Calculated properties

Compound & Space group & Functional & Result \\
\hline
WFeLiO$_{4}$Cl & P2$_{1}$/m & hybrid DFT (HSE06) & size of the largest magnetic moment inside any iron atomic sphere 3.40 Bohr magnetons \\
SnAl$_{3}$Ga$_{2}$Ba$_{5}$ & P$\bar{6}$m2 & DFT (r2SCAN) & g(E$_{F}$) 0.23 per eV per atom \\
Zr$_{4}$N$_{5}$ & I4/m & DFT (r2SCAN) & worst-axis ρ$_{0λ}$ 25.3 ×10⁻¹⁶ Ω m² \\
SnAg$_{3}$Ba$_{2}$ & Fmmm & DFT (r2SCAN) & heat of formation -0.39 eV/atom \\
Ca$_{3}$BaTe$_{4}$ & P6$_{3}$/mmc & r²SCAN+rVV10 & energy separation ΔE to the next valence band 0.11 eV \\
Sn$_{4}$Zr$_{5}$ & P6$_{3}$/mcm & DFT (r2SCAN) & elastic stiffness C11 207 GPa; elastic stiffness C12 72.6 GPa; elastic stiffness C13 56.8 GPa; elastic stiffness C33 212 GPa; elastic stiffness C44 64.6 GPa \\
SnAlCuS$_{4}$ & Imma & DFT (r2SCAN) & elastic stiffness C44 62.2 GPa; elastic stiffness C55 60.6 GPa; elastic stiffness C66 27.4 GPa \\
PuBi$_{2}$CaO$_{8}$ & Cmmm & DFT (r2SCAN) & atomic volume 15.1 Å³/atom \\
LuLiCl$_{4}$ & P2/c & r²SCAN+rVV10 & m* of holes at 12° from the a-axis 1.5 m₀; valence-band hole effective mass at an angle of 12° to the reciprocal axis c* 6.5 m₀; effective hole mass parallel to b 24 m₀ \\
Sn$_{2}$CuRh$_{4}$Y & R$\bar{3}$m & DFT (r2SCAN) & ratio of absorption cross-section to particle volume for a small sphere suspended in water at wavelengths of 400 to 700 nm 13 μm²/μm³; ratio of absorption cross-section to particle volume for a small sphere suspended in water at wavelengths of 700 to 1350 nm 6.1 μm²/μm³ \\
Cs$_{3}$GeS$_{3}$ & C2/m & r²SCAN+rVV10 shifted to the HSE06 gap & zero-frequency electronic refractive index 2.00; ε$_{inf}$ 4.02; 589 nm refractive index 2.09; Δn(λ → ∞) 0.012; birefringence (λ = 589 nm) 0.039; V$_{d}$ 14 \\
PtRuYSi$_{2}$ & I$\bar{4}$m2 & DFT (r2SCAN) & average Bader volume of Y 14.6 Å³; average Bader volume of Ru 18.7 Å³; average Bader volume of Pt 22.1 Å³; average Bader volume of Si 13.6 Å³ \\